{"compound": "BaAu4As2", "space_group": "C2/m", "method": "r2SCAN", "formation energy [eV per atom]": -0.38}
{"compound": "A15 Mo3Ir", "system": "Mo-site Zn, substituted fraction x = 1/24", "method": "r2SCAN", "substitution energy [eV]": 0.28}
{"compound": "CdZnO2", "space_group": "P2", "system": "Ga substituting for Cd (site 2 of 2), 1 in 6", "method": "LAK", "remark": "doubtful: it includes the strain energy of another functional's geometry", "substitution energy [eV]": -1.12}
{"compound": "monoclinic ZrSnS2Se2", "space_group": "Cm, monoclinic", "method": "r2SCAN+D3(BJ)", "average volume per atom [Å³/atom]": 24.7}